With r²SCAN+rVV10, we obtain for Zn substituting for Mg (ZnMg) in ordered Mg0.75Cd0.25Te (P-43m) (atomically ordered alloy) a Q_Bader(Zn), q = 0 of 0.63 e.

With r2SCAN meta-GGA, we obtain for Zn on Mg's site in MgAl2O4 spinel (Fd-3m) a Q_Bader(Zn), q = 0 of 1.33 e.